Simulation summary

Heusler Pd2HfSn (Fm-3m, #225)
functional: DFT-r2SCAN
mean Bader charge on palladium atoms: -0.95 e
mean Bader charge on hafnium atoms: 1.74 e
mean Bader charge on tin atoms: 0.16 e